Computed values

Within r2SCAN+rVV10, the reaction InCl3(g) → InCl2* + Cl* (dissociative adsorption) at the two atoms of one dimer (bare Si and bare Si) on otherwise H-terminated Si(001)-(2×1) (simulation cell of area 2.36 nm²) is found to have a zero-point correction to the reaction energy (from the separated reactants to the product) of 0.04 eV.
Within r2SCAN+rVV10, the etch step *AlF3 + HF(g) → *AlF3-F + H (on 1 O) (HF splitting its H-F bond) on fluorinated α-Al2O3(0001), with 15.3 bridging F per nm² (in-plane cell area of 1.37 nm²) (remark: a surface atom is also pulled from its site; the reacting atom has left the lattice) is found to have a zero-point correction to the reaction energy (from the separated reactants to the product) of 0.12 eV.